Calculated properties

A Zn atom (bonded to 3 O; to 4 O without the defect; 1.92 Å from the defect) at an O vacancy (charge 0; the missing O was bonded to 2 Ga and 2 Zn; nearest metals Ga at 1.2 Å, Zn at 1.8 Å, Zn at 1.9 Å, Ga at 2.6 Å and Ga at 2.9 Å) in a-InGaZnO₄ (low density, 5.53 g/cc) was studied in HSE06 on r2SCAN geometries (remark: such values missed their lab check; a learned potential made the glass), where its QCC C_Q for Zn-67 equals -12.3 MHz.